Calculated properties

[r²SCAN] In4Ba3O9(01-12) surface [R32, no. 155], terminated by half a plane of BaO over O: calculated band gap energy at the crystal face = 2.08 eV
[r2SCAN+U] monoclinic potassium chromium trifluoride(010) surface, terminated by half a plane of K over F: calculated band gap energy at the crystal face = 1.94 eV